Simulation summary

With r2SCAN+SOC, we obtain for Cd2Zn2STe2Se in Pm a ΔH$_{mix}$ relative to Cd$_{2}$Zn$_{2}$STe$_{3}$ (Amm2) and Cd$_{2}$Zn$_{2}$SSe$_{3}$ (Amm2) of 15.61 meV atom⁻¹.